Calculated properties

* AgGaMg (I4mm): r2SCAN free-carrier plasma frequency 7.12 eV, r.m.s. Fermi speed 11.5 ×10⁵ m/s, product of resistivity and mean free path 12.1 ×10⁻¹⁶ Ω m², lowest plasma frequency ωp 3.41 eV, largest intraband plasma frequency 8.38 eV, ρλ along the most favorable axis 8.99 ×10⁻¹⁶ Ω m²
* Ga₄Pd₃Sr₂Zn (P4̄m2): r2SCAN free-carrier plasma frequency 4.88 eV, r.m.s. Fermi speed 6.44 ×10⁵ m/s, product of resistivity and mean free path 13.8 ×10⁻¹⁶ Ω m², lowest plasma frequency ωp 3.63 eV, largest intraband plasma frequency 5.40 eV, ρλ along the most favorable axis 11.0 ×10⁻¹⁶ Ω m²
* V2MnAl (Immm): r2SCAN free-carrier plasma frequency 3.26 eV, r.m.s. Fermi speed 2.54 ×10⁵ m/s, product of resistivity and mean free path 12.6 ×10⁻¹⁶ Ω m², lowest plasma frequency ωp 1.94 eV, largest intraband plasma frequency 4.49 eV, ρλ along the most favorable axis 6.96 ×10⁻¹⁶ Ω m²
* BiCLa₄Sb (Cmcm): r2SCAN+rVV10 free-carrier plasma frequency 2.22 eV, r.m.s. Fermi speed 3.26 ×10⁵ m/s, product of resistivity and mean free path 34.6 ×10⁻¹⁶ Ω m², lowest plasma frequency ωp 1.52 eV, largest intraband plasma frequency 2.51 eV, ρλ along the most favorable axis 27.6 ×10⁻¹⁶ Ω m²
* As₅Cu₄Sc₂ (I4/mmm): r2SCAN free-carrier plasma frequency 4.04 eV, r.m.s. Fermi speed 5.26 ×10⁵ m/s, product of resistivity and mean free path 19.9 ×10⁻¹⁶ Ω m², lowest plasma frequency ωp 1.93 eV, largest intraband plasma frequency 4.75 eV, ρλ along the most favorable axis 15.2 ×10⁻¹⁶ Ω m²
* InY₅Zn₂ (I4/mcm): r2SCAN free-carrier plasma frequency 1.88 eV, r.m.s. Fermi speed 1.98 ×10⁵ m/s, product of resistivity and mean free path 30.0 ×10⁻¹⁶ Ω m², lowest plasma frequency ωp 1.75 eV, largest intraband plasma frequency 2.12 eV, ρλ along the most favorable axis 23.2 ×10⁻¹⁶ Ω m²
* TaTe₈Zr₃ (R3̄m): r2SCAN+rVV10 free-carrier plasma frequency 2.58 eV, r.m.s. Fermi speed 4.41 ×10⁵ m/s, product of resistivity and mean free path 35.1 ×10⁻¹⁶ Ω m², lowest plasma frequency ωp 0.96 eV, largest intraband plasma frequency 3.09 eV, ρλ along the most favorable axis 24.9 ×10⁻¹⁶ Ω m²
* Ga₂In₄Mg₅ (Pbam): r2SCAN free-carrier plasma frequency 6.19 eV, r.m.s. Fermi speed 9.96 ×10⁵ m/s, product of resistivity and mean free path 13.5 ×10⁻¹⁶ Ω m², lowest plasma frequency ωp 5.22 eV, largest intraband plasma frequency 7.68 eV, ρλ along the most favorable axis 9.54 ×10⁻¹⁶ Ω m²
* Bi₃Ni (P2₁/m): r2SCAN+rVV10 free-carrier plasma frequency 5.19 eV, r.m.s. Fermi speed 7.86 ×10⁵ m/s, product of resistivity and mean free path 15.2 ×10⁻¹⁶ Ω m², lowest plasma frequency ωp 3.56 eV, largest intraband plasma frequency 6.59 eV, ρλ along the most favorable axis 9.56 ×10⁻¹⁶ Ω m²
* In₄Pt₂Sr (Pnma): r2SCAN free-carrier plasma frequency 3.99 eV, r.m.s. Fermi speed 5.84 ×10⁵ m/s, product of resistivity and mean free path 19.2 ×10⁻¹⁶ Ω m², lowest plasma frequency ωp 2.39 eV, largest intraband plasma frequency 5.58 eV, ρλ along the most favorable axis 10.5 ×10⁻¹⁶ Ω m²
* Cu6AuSn (P-6m2): r2SCAN free-carrier plasma frequency 6.14 eV, r.m.s. Fermi speed 7.80 ×10⁵ m/s, product of resistivity and mean free path 11.3 ×10⁻¹⁶ Ω m², lowest plasma frequency ωp 5.52 eV, largest intraband plasma frequency 7.23 eV, ρλ along the most favorable axis 8.29 ×10⁻¹⁶ Ω m²
* La5IrSn2 (Pbam): r2SCAN free-carrier plasma frequency 1.76 eV, r.m.s. Fermi speed 2.06 ×10⁵ m/s, product of resistivity and mean free path 35.8 ×10⁻¹⁶ Ω m², lowest plasma frequency ωp 1.41 eV, largest intraband plasma frequency 2.07 eV, ρλ along the most favorable axis 27.4 ×10⁻¹⁶ Ω m²
* Mn2Co4Zn2C (I4/mmm): r2SCAN free-carrier plasma frequency 3.52 eV, r.m.s. Fermi speed 3.26 ×10⁵ m/s, product of resistivity and mean free path 15.1 ×10⁻¹⁶ Ω m², lowest plasma frequency ωp 3.13 eV, largest intraband plasma frequency 3.69 eV, ρλ along the most favorable axis 14.2 ×10⁻¹⁶ Ω m²
* Al₉CaNi₂ (P6/mmm): r2SCAN free-carrier plasma frequency 4.36 eV, r.m.s. Fermi speed 6.32 ×10⁵ m/s, product of resistivity and mean free path 17.7 ×10⁻¹⁶ Ω m², lowest plasma frequency ωp 4.02 eV, largest intraband plasma frequency 4.98 eV, ρλ along the most favorable axis 14.6 ×10⁻¹⁶ Ω m²
* AgBiSn₂ (P4/mmm): r2SCAN+rVV10 free-carrier plasma frequency 8.25 eV, r.m.s. Fermi speed 11.0 ×10⁵ m/s, product of resistivity and mean free path 8.54 ×10⁻¹⁶ Ω m², lowest plasma frequency ωp 6.91 eV, largest intraband plasma frequency 8.84 eV, ρλ along the most favorable axis 7.67 ×10⁻¹⁶ Ω m²
* AsSe₃Sn (P6₃mc): r2SCAN+rVV10 free-carrier plasma frequency 2.66 eV, r.m.s. Fermi speed 3.58 ×10⁵ m/s, product of resistivity and mean free path 25.9 ×10⁻¹⁶ Ω m², lowest plasma frequency ωp 2.54 eV, largest intraband plasma frequency 2.89 eV, ρλ along the most favorable axis 21.9 ×10⁻¹⁶ Ω m²